DFT results

| Formula | Symmetry | Case | Method | Volume [Å³/atom] |
|---|---|---|---|---|
| tetragonal ordered AlP₀.₄As₀.₆ | I-4m2 | biaxial ε∥ = +2%, (110) plane | r2SCAN meta-GGA | 22 |